We ran r²SCAN on O1 Zr3 (R32) and found that its mean Bader basin volume (Zr) is 20.5 Å³ and its mean Bader basin volume (O) is 10.3 Å³.

When Al2 Au4 Mg1 Y1 (R-3m) is calculated with r²SCAN, the mean Bader basin volume (Y) is 15.2 Å³, the mean Bader basin volume (Mg) is 5.2 Å³, the mean Bader basin volume (Au) is 27.2 Å³ and the mean Bader basin volume (Al) is 9.3 Å³.

We ran r2SCAN+rVV10 on Cs2YbCl4 (I4/mmm) and found that its mean Bader basin volume (Cs) is 39.3 Å³, its mean Bader basin volume (Yb) is 15.5 Å³ and its mean Bader basin volume (Cl) is 34.6 Å³.

We ran r2SCAN+rVV10 on Cs2 S6 Y2 Zr1 (C2/m) and found that its mean Bader basin volume (Cs) is 36.5 Å³, its mean Bader basin volume (Y) is 14.4 Å³, its mean Bader basin volume (Zr) is 12.6 Å³ and its mean Bader basin volume (S) is 32.6 Å³.

We ran r2SCAN+U+rVV10 on Cs4Mn3InCl12 (Im-3m) and found that its mean Bader basin volume (Cs) is 35.7 Å³, its mean Bader basin volume (Mn) is 11.3 Å³, its mean Bader basin volume (In) is 17.9 Å³ and its mean Bader basin volume (Cl) is 29.6 Å³.

When Co1 Ga3 Ge1 Y1 (I4mm) is calculated with r²SCAN, the mean Bader basin volume (Y) is 15.2 Å³, the mean Bader basin volume (Co) is 14.8 Å³, the mean Bader basin volume (Ga) is 16.9 Å³ and the mean Bader basin volume (Ge) is 22.6 Å³.

When Cl2 H1 Tl1 (I4/mcm) is calculated with r2SCAN+rVV10, the mean Bader basin volume (Tl) is 29.5 Å³, the mean Bader basin volume (H) is 2.8 Å³ and the mean Bader basin volume (Cl) is 31.2 Å³.

When Np1 O3 Sr1 (Imma) is calculated with r2SCAN+U, the mean Bader basin volume (Sr) is 17.8 Å³, the mean Bader basin volume (Np) is 16.4 Å³ and the mean Bader basin volume (O) is 15.4 Å³.